DFT results

* substitutional Cl on the Al site at the Σ3 (112)[11̄0] symmetric tilt grain boundary of CsCl-type RhAl, solute concentration at the boundary of 1 atom/0.87 nm²: DFT-PBEsol (remark: not checked against measurements) segregation energy from a substitutional site in bulk RhAl (negative if bound) (most stable site) -0.79 eV